Simulation summary

| Formula | Symmetry | Method | Calculated excess of the least direct gap over the band gap in LAK [eV] |
|---|---|---|---|
| cubic Ir1 Sn1 Ta1 | F-43m, no. 216 | LAK | 0.77 |
| triclinic Br3 I5 Nb2 | P1, no. 1 | LAK | 0.00 |